Computed values

| compound | symmetry | theory | remark | excess enthalpy over a mechanical mixture of P-62m Y3NiCu2Al3 and P-62m Y3NiLi2Al3 [meV/atom] |
|---|---|---|---|---|
| Y6Ni2Li3CuAl6 | P-6 | optPBE-vdW | doubtful: it includes the strain energy of another functional's geometry | 3.923 |